Within DD-RSH-CAM, Nb on C's site in C [Fd-3m] is found to have a dNN(Nb–C) at q = +1 of 1.82 Å, a niobium displacement from the lattice site in the +1 charge state of 0.53 Å, a dNN(Nb–C) at q = 0 of 1.86 Å, a niobium displacement from the lattice site in the 0 charge state of 0.10 Å, a dNN(Nb–C) at q = -1 of 1.88 Å and a niobium displacement from the lattice site in the -1 charge state of 0.02 Å.

YMgPd [P-62m] (r2SCAN structure) was studied in r2SCAN meta-GGA, where its Fermi velocity averaged over the Fermi surface equals 3.82 ×10⁵ m/s.

the adsorbed Ta(HI)NI2 species on the N-terminated (10-11) facet of ε-phase TaN was studied in optB88-vdW//rev-vdW-DF2 (remark: the same calculation in rev-vdW-DF2 missed its lab check; some starts fell apart, so it may be short-lived), where its formation energy ΔEf with respect to solid tantalum and gaseous HI, NH3 and H2 equals -6.40 eV.

The reaction BH3(g) + H* → BH2* + H2(g) (exchange with a surface group; the two bonds swap partners) at a surface Si atom on H-terminated Si(001)-(2×1) under +1.5% in-plane strain (2.44 nm² cell) was studied in RPBE//r²SCAN+rVV10 (remark: not checked against measurements; a higher saddle may lie on the way; no saddle was found), where its activation barrier relative to the adsorbed state equals 0.60 eV and its energetic span δE, max(Ej − Ei) with state j after state i, desorption included equals 0.64 eV.

an O vacancy near the interface of amorphous Al2O3 on amorphous In3GaZn2O8 (0.6 Å into the amorphous In3GaZn2O8 from interface 2, total charge 0, reaction: the O vacancy + H2 → 2 H on its cations) was studied in RPBE (remark: one path at one site in one model; not checked against measurements), where its initial-state energy relative to the isolated neutral site and gas-phase H2 equals 0.91 eV.

Within scalar-relativistic r²SCAN, an isolated pair of neutral Mo and Sb atoms (lowest electronic state found) is found to have a HOMO energy at 2.4 Å of -5.29 eV.

An O atom (neighbours Ga at 1.86 Å (which has 4 O), Zn at 1.99 Å (4 O), In at 2.13 Å (5 O); 1.7 Å from the defect) at an O vacancy (charge +2; the missing O was bonded to 1 In, 1 Ga and 1 Zn; nearest metals Zn at 2.0 Å, In at 2.3 Å, Ga at 2.9 Å, Zn at 3.2 Å and Ga at 3.3 Å) in a-InGaZnO4 (low density, 4.75 g/cc) (1 eV broadening, energy scale calibrated to ZnO's measured peak) was studied in LAK with a full core hole on r²SCAN geometries (remark: not checked against measurements; a learned potential made the glass), where its X-ray absorption cross-section σ at O K-edge peak 1 of 3 equals 1.00 Mb, its O K-edge absorption cross section at the 2nd of 3 peaks equals 0.45 Mb and its O K-edge XANES peak cross-section (peak 3 of 3) equals 0.44 Mb.

Within rev-vdW-DF2//r²SCAN+rVV10, the reaction WCl5 → WCl4* + Cl* (dissociative adsorption) on Mo(110) surface, no adsorbates or surface termination groups (1.12 nm² cell) (remark: not checked against measurements) is found to have a product energy referenced to the separated reactants of -6.04 eV and a reaction energy ΔE, separated reactants → product, at the most favorable site found of -6.89 eV.

Within rev-vdW-DF2//r²SCAN+rVV10, imidazole adsorbed on amorphous Si2N2O with 1.7 NH2, 3.4 OH and 3.4 NH per nm² (coverage 0.85 per nm², intact) (remark: not checked against measurements; one small patch, and a learned potential made the glass; the surface is metastable, as it has a lower form) is found to have an E_slab+ads − E_slab − E_ads,free of -0.79 eV.

Within scalar-relativistic LDA, an isolated pair of neutral Sn and Xe atoms (lowest electronic state found, relative to the separate atoms) (remark: not checked against measurements) is found to have a two-body interaction energy at 2.4 Å separation of 1.209 eV, a two-body interaction energy at 2.6 Å separation of 0.247 eV, a two-body interaction energy at 2.8 Å separation of -0.171 eV, a two-body interaction energy at 3 Å separation of -0.317 eV and a two-body interaction energy at 3.25 Å separation of -0.326 eV.

[MoCl(OH)3(H2O)2] = [MoCl(OH)4(H2O)]⁻ + H⁺ in aqueous solution was studied in r²SCAN-D4/SMD//B3LYP-D4 with no outer waters and a literature proton hydration energy (remark: the same calculation in ωB97M-V/SMD missed its lab check; the method's mean absolute error on like measurements is 4.0 log units), where its acid dissociation exponent at 25 °C equals 6.7.

polar orthorhombic HfO2 (space group 29) with cation-site In at 6.25% and compensating O vacancies on 1.56% of the O sublattice (stress-free, one quasi-random Hf30In2O63 cell, single domain, axis 1 the long one and 3 along the polarization as counted from fluorite) was studied in HSE06 hybrid DFT (remark: not checked against measurements), where its elastic stiffness constant C44 equals 92 GPa, its elastic stiffness constant C55 equals 82 GPa and its elastic stiffness constant C66 equals 120 GPa.

Within ωB97X-D3(BJ), gaseous Ni(CO)2(PH3) (name: dicarbonyl(phosphine)nickel) is found to have a Ni Hirshfeld charge of -0.09 e, a sum of the C and O Hirshfeld charges in each carbonyl ligand of -0.04 e and a Hirshfeld (stockholder) charge on the phosphane ligand of 0.18 e.

gaseous AlH3(C2H4) (name: (ethylene)trihydridoaluminium) was studied in binary-encounter-Bethe (BEB) theory on Hartree-Fock orbitals with an ωB97M-V threshold (remark: not checked against measurements), where its ionization rate constant Kiz for Maxwellian electrons at Te = 2 eV equals 3.1e-16 m³/s, its ionization rate constant Kiz for Maxwellian electrons at Te = 3 eV equals 2.5e-15 m³/s, its ionization rate constant Kiz for Maxwellian electrons at Te = 5 eV equals 1.6e-14 m³/s and its ionization rate constant Kiz for Maxwellian electrons at Te = 10 eV equals 7.6e-14 m³/s.

Within ωB97M-V//r²SCAN+rVV10, the reaction O-H* + ZrCp(NMe2)3 → O-Zr(NMe2)3* + CpH (first ligand exchange) on hydroxylated monoclinic ZrO2(-111) surface with a bridging OH density of 4.5 nm⁻² (1.33 nm² cell) (remark: r2SCAN+rVV10 missed its lab check on barriers; a higher saddle may lie on the way; the saddle covers only a later part of the step) is found to have a reaction barrier referenced to the starting point of the path of 0.44 eV, a relative energy of the transition state (zero = separated reactants) of -2.23 eV, an Eb,rev referenced to the adsorbed products of 0.97 eV and an energetic span δE, max(Ej − Ei) with state j after state i, desorption included of 0.77 eV.

the Si–Si bond-breaking reaction in H2O solution between the F⁻ anion and an edge SiF2-Si unit of the H-saturated Si10 cage representing a silicon (100) facet (3 further explicit waters, etchant at 1 mol/L, associative path) was studied in ωB97M-V/SMD//B3LYP-D4 (remark: this method missed its lab check; the change with temperature is unreliable), where its maximum Gibbs energy rise from the reactants or any minimum to a later transition state at 80 °C equals 43.2 kJ/mol and its log10 of the per-bond transition state theory rate in s⁻¹ at 80 °C in 1 M etchant equals 6.5.

An In atom (with a share of the trapped electrons; neighbours O at 2.12, 2.16, 2.22 and 2.35 Å; nearest metal In at 2.86 Å; 1.89 Å from the defect) at an O vacancy (charge 0; the missing O was bonded to 3 In; nearest metals In at 1.5 Å, In at 1.9 Å, In at 2.9 Å, In at 3.5 Å and In at 3.7 Å) in amorphous In-Ga-Zn-O (In:Ga:Zn = 4:1:1) was studied in LAK ΔSCF on r²SCAN geometries (remark: not checked against measurements; a learned potential made the glass; the structure isn't a minimum in HSE06), where its EB(In 3d) − ⟨EB(In 3d, defect-free film)⟩ equals -0.19 eV.

Within r²SCAN with HSE06 band edges, Ba on Ga's site in β-Ga2O3 [C2/m] (on the 4i site with 4 O neighbours at a mean 1.85 Å) (remark: a further charge may be stable; this method missed its lab check) is found to have a highest stable charge state of 2 e and a lowest value of q among the stable charge states of -1 e.

The etch step (*O)2Si(OH)2 + H2O(g) → (*O)Si(OH)3 + *OH (H2O breaking the Si-O back bond, with a neighbouring group of the surface as the proton's relay; once the site has reacted with 1 H2O) on amorphous SiO2 with 4.1 OH per nm² (at the Si that starts bonded to O at 1.61, O at 1.63, O at 1.63 and O at 1.63 Å, whose 1.63 Å bond breaks, 1.45 nm² cell) was studied in HSE06-D3(BJ)//r²SCAN+rVV10 with a ωB97M-V cluster correction (remark: r2SCAN+rVV10 missed its lab check on barriers; one patch of a glass that a learned potential made; one site of one small amorphous model; the surface is metastable, as it has a lower form), where its activation barrier relative to the adsorbed reactants equals 2.05 eV, its transition state energy ETS referenced to the free reactants equals 1.35 eV and its reverse activation barrier equals 1.59 eV.

the first transition state in the aqueous cleavage of the In-O bond of In(OH)2(H2O)-OZn(OH)(H2O)2 (a cluster model of an oxide of In, Ga, Zn or Sn, such as IGZO or ITO) by H3PO4 (3 further explicit waters, etchant at 1 mol/L, a path on which the metal first binds the new group; at this point: In-O forms) was studied in B3LYP-D4/C-PCM, where its r(In–O_leaving) equals 2.106 Å, its magnitude of the imaginary frequency ν‡ equals 82 cm^-1, its d(In–O) of the forming bond equals 2.862 Å and its attack angle relative to the bond to the leaving group equals 62 degrees.

molecular O2 trapped interstitially in an amorphous In/Ga/Zn oxide, In:Ga:Zn = 5:1:3 (at a site beside a void where it rests at charge 0 as a triplet O2 molecule, with O bonded to no metal, and O bonded to no metal, Fermi level at the conduction band minimum, against O2 gas) was studied in HSE06 hybrid DFT (remark: a learned potential made the glass; not checked against measurements, and a related check on crystals missed; without dispersion; one site in one model; includes a lasting rearrangement of the glass), where its ΔEf (charge -2) equals 0.55 eV.

Within PBEsol + Landauer transport, C at the asymmetric Σ75 52.2° GB with planes (3 -4 0)/(2 -11 10) in face-centred cubic Cu (lowest arrangement found, 4.17 solute atoms per nm²) (remark: the same calculation in r2SCAN missed its lab check on pure metals' clean boundaries; the solute changed the boundary's structure; a lower structure may exist) is found to have an increase in resistance-area product over the clean boundary of 0.27 fΩ m², a RA product of 0.465 fΩ m², an average electron reflection coefficient of 35.2 % and a G/A (Landauer) of 0.7574 ×10¹⁵ S/m².

Within rev-vdW-DF2, Mo(NMe2)4 adsorbed on Ru(0001), with a quarter layer of O in hcp hollows (2×2) (coverage 0.99 per nm², intact) (remark: not checked against measurements; partly dissociated, with a bond stretched by over 18%) is found to have an E_slab+ads − E_slab − E_ads,free of -2.96 eV.

Within RPBE at r²SCAN's lattice, the complex formed by O at an interstitial site and C substituting for N in β-silicon nitride [P6_3/m] (charge +2, C1 symmetry) is found to have a length of the defect's O-C bond of 1.387 Å.